First-principles data

When Mn_In in InPd3 [No. 221] (1 out of 8) is calculated with DFT (PBEsol), the DOS within ~0.4 eV of E_F is 0.779 states/eV per atom, the spin polarisation near the Fermi level is 5.38 %, the M_tot per cell is 3.721 Bohr magnetons and the maximum local spin moment is 3.850 Bohr magnetons.